AM05 predicts that Ti2NbMo3 (Pm) has a density of states N(E) averaged over approximately E_F ± 0.4 eV of 0.919 states/eV per atom. WC gives SnCdPbMgTe4 (No. 10) (remark: doubtful: it includes the strain energy of another functional's geometry) an E_mix (ref. Pb2CdSnTe4 and Mg2CdSnTe4, both P2/m) of 6.403 meV/atom.